DFT results

[r²SCAN, with a core hole] tetragonal Rh2TlP2 (space group I4/mmm), element: Rh: mean Rh 3d5/2 binding energy with a core hole = 308.03 eV, range of the Rh 3d5/2 binding energies over the sites = 0.00 eV
[r²SCAN, with a core hole] tetragonal NdRh3P (space group P4mm): mean Rh 3d5/2 binding energy with a core hole = 306.73 eV, range of the Rh 3d5/2 binding energies over the sites = 0.21 eV
[r²SCAN, with a core hole] orthorhombic La3Rh2P (space group Cmmm), element: Rh: mean Rh 3d5/2 binding energy with a core hole = 306.28 eV, range of the Rh 3d5/2 binding energies over the sites = 0.00 eV
[r²SCAN, with a core hole] tetragonal Rh2Al3P (space group P-4m2), element: Rh: mean Rh 3d5/2 binding energy with a core hole = 307.20 eV, range of the Rh 3d5/2 binding energies over the sites = 0.00 eV
[r²SCAN, with a core hole] tetragonal KRh2P2 (space group I4/mmm), element: Rh: mean Rh 3d5/2 binding energy with a core hole = 308.16 eV, range of the Rh 3d5/2 binding energies over the sites = 0.00 eV
[r²SCAN, with a core hole] tetragonal BaRh2B2 (space group I4/mmm), element: Rh: mean Rh 3d5/2 binding energy with a core hole = 307.84 eV, range of the Rh 3d5/2 binding energies over the sites = 0.00 eV
[r²SCAN, with a core hole] tetragonal CaRhSi2P (space group I4mm), element: Rh: mean Rh 3d5/2 binding energy with a core hole = 307.85 eV, range of the Rh 3d5/2 binding energies over the sites = 0.00 eV